Computed values

- Ag₂RbCsS₆ (space group C2, monoclinic): HSE computed band gap 2.5 eV
- Sr₂BaS₃ (space group C2/c, monoclinic): MACE-MPA-0 (machine-learned potential) shear modulus (Hill average) 29.30 GPa, Young's modulus (Hill average) 72.17 GPa, Poisson's ratio (Hill average) 0.232, longitudinal speed of sound in a polycrystal 4.711 km/s, transverse speed of sound in a polycrystal 2.784 km/s, elastic Debye temperature 295.8 K